According to PBEsol, grain-boundary diffusion of Cl in the Σ9 (114)[1-10] symmetric tilt boundary of bcc Mo (remark: the same calculation in r2SCAN missed its lab check) has an energy of Cl in the substitutional position above its ground-state configuration there of 0.66 eV, an energy of the Cl–vacancy complex on Mo sites above the most stable Cl configuration there of 1.55 eV and an interstitial or interstitialcy Cl defect energy, with the most stable Cl state there as zero of 0.00 eV. According to optB86b-vdW, a bilayer of GaSe-type Ga2SSe (S-Ga-Ga-Se from the bottom) on H-MoTe2 in AbA AbbA stacking (site order bottom to top, uppercase = anion, coherently strained layers) (remark: not checked against measurements; sensitive to the choice of valence shells) has an energy relative to AbA BccB stacking of 78.22 meV per unit cell and a vertical separation between the closest atomic planes of neighboring layers of 3.937 Å. According to DD-r²SCAN, platinum at a substitutional site complexed with the silicon self-interstitial in silicon-I (total spin moment of 1 μB in the +1 charge state and 0 μB in the 0 charge state) (remark: it has rearranged away from the named sites; such values missed their lab check) has a ħΩ (charge +1, +1/0 configuration coordinate) of 24 meV, a relaxation energy in charge state 0, from the equilibrium geometry of charge state +1 of 0.09 eV, a Huang-Rhys parameter for charge state 0, from the relaxed geometry of charge state +1 of 3.7, a ħΩ (charge 0, +1/0 configuration coordinate) of 25 meV and an emission FWHM at 0 K for electron capture in charge state +1 of 0.12 eV. At the harmonic transition-state theory on optB88-vdW//rev-vdW-DF2 level, the reaction C5H6* → C5H5* + H* on the Al-terminated NiAl(100) surface (remark: the same calculation in rev-vdW-DF2 missed its lab check on barriers) shows a log10 of the forward rate coefficient in s⁻¹ at 200 °C of 2.6, a log10 of the forward rate coefficient in s⁻¹ at 300 °C of 4.6, a log10 of the forward rate coefficient in s⁻¹ at 400 °C of 6.1, a 300 °C reverse rate constant per site at unit coverages, log10(k/s⁻¹) of 1.8 and a log10 of the probability of reaction per surface impingement from the gas at 300 °C of 0.0. At the PBE0-D3(BJ) on r²SCAN+rVV10 geometries level, one Cl2 molecule in standard-density a-SiO2 network prepared by the bond-switch technique (at the minimum-energy site of one simulation cell, centre 3.42 Å from the closest atom of the guest-free glass, closest contact Cl···O = 3.04 Å) (remark: not checked against measurements; the glass is a bond-switching model) shows a solution energy E_sol (gas-phase reference, negative = bound) of -0.58 eV. According to ωB97M-V/SMD//B3LYP-D4 with no outer waters, [Au(C3H4N2)2]⁺(aq) (linear, singlet, ligand bound by 2 ring N, protonated at ring N ×2; ligand, in any protonation state: pyrazole) has an IAO charge on Au of 0.51 e, a mean intrinsic atomic orbital charge per pyrazole ligand of 0.25 e and a max q_IAO(H) of 0.383 e. According to HSE06 on r²SCAN geometries, the 12 Zn atoms in amorphous In-Ga-Zn-O (In:Ga:Zn = 2:3:1) (defect-free quenched configuration #8) (remark: such values missed their lab check; a learned potential made the glass) has a mean absolute ⁶⁷Zn quadrupolar coupling constant C_Q over all sites of 21.9 MHz and a mean absolute ⁶⁷Zn quadrupolar coupling constant C_Q over the 10 sites coordinated by 4 O atoms of 24.7 MHz. According to optB86b-vdW, a stack of 5 MoS2 monolayers arranged as AbA CaC AcA CaC AbA (stacking notation starts at the bottom, capitals mark anions) (remark: not checked against measurements; this method probably binds layers somewhat too strongly) has a per-interface interlayer cohesive energy of 25.28 meV Å⁻². According to rev-vdW-DF2, cyclo[CCHCHCHCH] adsorbed on Al/Cu-terminated θ-CuAl2(101) (remark: this method missed its lab check) has a formation energy relative to CH4(g) and H2(g) of 5.74 eV. According to rev-vdW-DF2, the reaction CH3OH* → CH3* + OH* on Rh(111) precovered with 1.3 hfac per nm² (1.57 nm² cell, hfac: hexafluoroacetylacetonate) (remark: the barrier may be too high, as the path starts above the reactants' lowest state) has a r(C···O) of the scissile bond in the transition structure of 1.96 Å, a ν_imag of the transition state (magnitude, slab frozen) of 559 cm-1, a net Bader charge on the adsorbate in the activated complex of -0.05 e and a ZPVE correction to the forward barrier height of -0.13 eV. At the PBEsol at r²SCAN's lattice level, magnesium incorporated on the silicon sublattice complexed with titanium incorporated on the silicon sublattice in 4H-silicon carbide (4H polytype, charge 0, C1 symmetry, local vibrational mode: the 3rd highest of 4, mostly of atoms other than the defect's Mg, in a phonon gap) (remark: its lab check passed, but had no case like this; the ground state's spin is unsure) shows a harmonic wavenumber of 645 cm-1. According to r2SCAN, an ordered alloy with S substituting for 1 of 16 Ru atoms in ruthenium (P6_3/mmc) (neutral Ru15S cell of symmetry Pm, in tension along [0001], other stresses relaxed) (remark: the cell distorts with no load, and only one orientation of that was followed) has a deformation energy ΔE at 1% strain in tension of 1.8 meV/atom, a deformation energy ΔE at 2.5% strain in tension of 11.2 meV/atom, a deformation energy ΔE at 5% strain in tension of 42.9 meV/atom, a deformation energy ΔE at 7.5% strain in tension of 91.1 meV/atom, a deformation energy ΔE at 8.8% strain in tension of 119.6 meV/atom and a deformation energy ΔE at 9.4% strain in tension of 134.7 meV/atom. According to HSE06 on r²SCAN geometries, an In atom (with a share of the trapped electrons; neighbours O at 2.13, 2.16, 2.22 and 2.23 Å; nearest metal Ga at 2.68 Å; 1.6 Å from the defect) at an O vacancy (charge 0; the missing O was bonded to 2 In and 1 Ga; nearest metals In at 1.6 Å, Ga at 1.6 Å, In at 2.3 Å, In at 3.2 Å and Ga at 3.5 Å) in amorphous indium-gallium oxide (3:1 In:Ga) (remark: such values missed their lab check, which had only other elements; a learned potential made the glass) has a ¹¹⁵In quadrupole coupling C_Q (eQV_zz/h) of -156 MHz and a quadrupole asymmetry parameter η of 0.71. According to optB88-vdW//rev-vdW-DF2, CC(O)CC(O)O* → OC(O)CCO* + C* on Ir(100) (remark: not checked against measurements) has an energy change of the surface reaction, each species adsorbed on its own of -0.22 eV. At the r2SCAN level, a Ga atom (neighbours O at 1.80, 1.83 and 1.85 Å; H at 1.65 Å; nearest metal Ga at 2.84 Å; 1.65 Å from the defect) at an O vacancy holding one H (charge 0; as H on metal; the missing O was bonded to 2 Ga and 1 Zn; nearest metals Zn at 1.7 Å, Ga at 1.9 Å, Ga at 1.9 Å, Ga at 3.1 Å and Zn at 3.3 Å) in amorphous In-Ga-Zn-O (In:Ga:Zn = 1:2:1) (remark: a learned potential made the glass; it may ionize in a larger cell; this form is never the stable one in HSE06) shows a s contribution to the local spin moment in the PAW sphere of 0.024 electrons, a p-electron spin moment of the atom within its PAW sphere of 0.036 electrons and a l = 2 spin population in the atom's PAW augmentation sphere of 0.008 electrons. According to LDA, polar orthorhombic (Pca21) ZrO2 with Ce on 12.5% of the cation sites ((001)-oriented film at 0% epitaxial strain, biaxial, one Zr28Ce4O64 special quasirandom structure, uniform switching through the Pbcm phase, oxygen ions passing through the cation planes) (remark: not checked against measurements) has an energy barrier to polarisation reversal, ΔE_b of 136.1 meV per formula unit, an end-point energy difference of the switching path (final minus initial) at fixed dopant arrangement of -0.2 meV per formula unit and a spontaneous polarisation along c, taken as half the switched charge of 71.8 μC/cm2.